{"formula": "BaSr3Nb2Mo2O12", "sg": "P222", "xc": "r2SCAN", "density [g/cm³]": 6.12, "energy above competing phases [meV/atom]": 9, "cohesive energy [eV/atom]": 6.19}
{"formula": "PrLuSe3", "sg": "No. 63", "xc": "r2SCAN+rVV10", "density [g/cm³]": 7.02, "energy above competing phases [meV/atom]": -8}